Computed values

In the lab, ZnTe (F-43m) shows a surface energy of 0.56 J/m² ((110) face, fracture energy, fracture experiments). With MACE-MPA-0 (machine-learned potential), we obtain for the (10-10) face of zinc telluride (P6_422, hexagonal) (d_slab = 6.2 Å) a surface energy of 0.25 J/m2.
With PET-OMat-S (machine-learned potential), we obtain for the hafnium titanium sulfide HfTiS4 (Pc, monoclinic) a Voigt–Reuss–Hill shear modulus of 40.65 GPa, a modulus of elasticity (Hill average) of 106.7 GPa, a Hill-averaged Poisson ratio of 0.312, an isotropic aggregate VP of 5.329 km/s, a polycrystalline shear wave velocity of 2.786 km/s and an elastic-constant Debye temperature TD of 349.4 K.
Calculations on InTaO2S2 (Cmmm, orthorhombic) with DFT (PBE) yield an atomic volume of 17.0 Å³/atom.
With DFT (PBE), we obtain for the (10-10) surface of BaCu (P63/mmc) (11.6 Å film) a surface energy of 0.57 J/m2.
Calculations on V substituting for Mo in WMoSTe3 (P3m1) (1 in 4) with rev-vdW-DF2 (remark: doubtful: the moment doesn't fit the electron count, so bands are partly filled on this k-mesh) yield a total magnetic moment per cell of 0.655 μ_B and a largest local magnetic moment (spin contribution) of 0.148 μ_B.
Calculations on a (11-20) film of MgLu (about 10 Å thick) with DFT (PBEsol) yield a lattice constant a of 5.509 Å, a b-axis length of 5.681 Å, an average nearest-neighbor distance ⟨dNN⟩ of 3.210 Å and a z_max − z_min of the atomic positions of 8.276 Å.
With DFT (LDA), we obtain for fcc iridium a near-Fermi-level density of states (DOS, window half-width ≈ 0.4 eV) of 0.898 states/eV per atom.
Calculations on the point defect Va_Ti^{0} in zirconium titanium nitride ZrTi3N4 (Pm-3m, cubic) (relative to the pure elements, supercell of 32 atoms) with SevenNet-0 (machine-learned potential) yield an E_form of 3.38 eV.
Calculations on the (110) face of body-centered cubic tungsten (d_slab = 9.0 Å) with optB88-vdW yield a near-Fermi-level density of states (DOS, window half-width ≈ 0.2 eV) of 0.730 states/eV per atom.
In experiments on bulk CdS (sphalerite, F-43m), the band gap is 2.4 eV. Calculations on the (110) surface of zinc-blende CdS (F-43m) (4.2 Å film) with HSE06@PBE yield a theoretical minimum direct band gap of 2.998 eV.
Calculations on a 2D sheet of 2H-molybdenum ditelluride (1-layer slab) with rev-vdW-DF2 yield a cleavage energy Ecl of 0.38 J/m2.
Calculations on the point defect Cd_In in indium aluminum antimonide InAlSb2 (R3m, rhombohedral) (1 of 7 replaced) with DFT (PBE) yield a theoretical gap between the highest occupied and lowest unoccupied levels of 0.000 eV and a theoretical width of the largest electronic gap close to EF of 0.210 eV.
Calculations on intermetallic AuZr2 (I4/mmm, tetragonal) with LDA (VWN) yield a near-Fermi-level density of states (DOS, window half-width ≈ 0.2 eV) of 0.536 states/eV per atom and an average Fermi velocity of 4.362 10⁵ m/s.
Calculations on a neutral Ge vacancy in Ge2SiC (P-4m2) (32-atom cell) with AM05 yield a near-Fermi-level density of states (DOS, window half-width ≈ 0.4 eV) of 0.199 states/eV per atom.
Calculations on the (010) surface of Ta2AsP (Imm2) (6.8 Å film) with DFT (PBEsol) yield a near-Fermi-level density of states (DOS, window half-width ≈ 0.2 eV) of 0.511 states/eV per atom.
With MACE-MPA-0 (machine-learned potential), we obtain for the (11-20) surface of TiGeCSi (P3m1) (5.4 Å film) a surface energy of 1.33 J/m2.
Calculations on the (11-20) face of wurtzite cadmium telluride (d_slab = 13.8 Å) with PBE+D3(BJ) (remark: doubtful: it includes the strain energy of another functional's geometry) yield a surface energy of 0.35 J/m2.
Calculations on a (001)-oriented slab of intermetallic CuAuSn (~13 Å thick ({001} of the parent tetragonal lattice), outermost Sn replaced by Pb) with DFT (PBEsol) (remark: doubtful) yield a workfunction of 4.17 eV.
With DFT (PBE), we obtain for the (100) surface of ZrNiSi2 (Pmn21) (3.8 Å film) (remark: doubtful) a workfunction of 4.14 eV.
Calculations on intermetallic TaWAl6 (P4/mmm, tetragonal) with vdW-DF-C09 (remark: doubtful) yield a near-Fermi-level density of states (DOS, window half-width ≈ 0.4 eV) of 0.369 states/eV per atom.
Calculations on a (0001) film of Ni2In3 (about 11 Å thick, with Si for the outermost In) with PBEsol+SOC (remark: doubtful) yield a near-Fermi-level density of states (DOS, window half-width ≈ 0.2 eV) of 0.391 states/eV per atom.
With DFT (PBE), we obtain for Sn2GeHfO8 (Pmmm, orthorhombic) an atomic volume of 12.0 Å³/atom.
With DFT (PBE), we obtain for a (001)-oriented slab of iron (thickness ≈ 9 Å, Cu substituted for the outermost Fe) a workfunction of 4.43 eV.
Calculations on the (110) face of intermetallic Ti2GaAl (Pmmm, orthorhombic) (d_slab = 4.6 Å) with DFT (PBEsol) yield a near-Fermi-level density of states (DOS, window half-width ≈ 0.2 eV) of 1.592 states/eV per atom.
With DFT (PBEsol), we obtain for the point defect O_F in PbAlS2F (P4/mmm, tetragonal) (O doping level: 25%) a lattice constant a of 4.818 Å, a unit-cell edge length c of 3.690 Å, a ⟨dNN⟩ (dopant site, 2-fold coordination) of 1.782 Å and a relative change in volume per atom of -0.419 %.
Calculations on Sb substituting for Sn in a sheet of HfSnS2Se2 (16.7% Sb) with rev-vdW-DF2 (remark: doubtful) yield a near-Fermi-level density of states (DOS, window half-width ≈ 0.4 eV) of 0.178 states/eV per atom.
With DFT (PBEsol), we obtain for the (001) face of iron diantimonide (Pnnm, orthorhombic) (d_slab = 4.7 Å) (remark: doubtful) a surface energy of 1.12 J/m2.
With PET-MAD-S 1.6 (machine-learned potential), we obtain for the gold aluminum gallium telluride Au3Al2GaTe6 (Cm, monoclinic) an incompressibility of 49 GPa.
Calculations on the point defect O_N (next to 5 Sc and 1 Y) in yttrium scandium nitride YSc2N3 (I4/mmm, tetragonal) (1 of 15 replaced) with DFT (LDA) yield a ΔE_sub of -3.33 eV.
Calculations on the (100) face of In2SeS (Pmn2_1, orthorhombic) (d_slab = 6.1 Å) with HSE06@PBE yield a theoretical minimum direct band gap of 1.382 eV.
With AM05, we obtain for a neutral Pd vacancy in PtPdSi (I-4m2) (24-atom cell) a near-Fermi-level density of states (DOS, window half-width ≈ 0.4 eV) of 0.402 states/eV per atom.
With PBE+D3(BJ), we obtain for the point defect Se_Mo^{0} in TiMoS3Se (P3m1, trigonal) (supercell of 24 atoms) (remark: doubtful: the average over energy may be far from the value at the Fermi level itself, and can even change the other way) a near-Fermi-level density of states (DOS, window half-width ≈ 0.4 eV) of 0.423 states/eV per atom.